DFT results

dissociative electron ionisation of an isolated YH<sub>2</sub> molecule giving neutral YH, H⁺ and 2 outgoing electrons
functional: CCSD(T)//ωB97X-D3(BJ)
remark: not checked against measurements
thermochemical threshold E<sub>th</sub>(0 K): 16.07 eV

CH<sub>3</sub>OH(ads) on Si-terminated MoSi<sub>2</sub>(112), tetragonal phase
functional: detailed balance with unit sticking on rev-vdW-DF2
remark: this method missed its lab check on binding energies
desorption rate constant at 200 °C, log10(k/s⁻¹): 9.5
desorption rate constant at 300 °C, log10(k/s⁻¹): 10.6
desorption rate constant at 400 °C, log10(k/s⁻¹): 11.4